Simulation summary

* YZn4 in Cmcm: r2SCAN (remark: metallic, and in good metals electrons carry most of the heat) K/G 3.39, speed of longitudinal sound waves 4.25 km s⁻¹, vt 1.95 km s⁻¹, Debye sound velocity vD 2.20 km s⁻¹, Debye temperature (ΘD) 252 K, glass limit of κ_lat 0.67 W/(m K)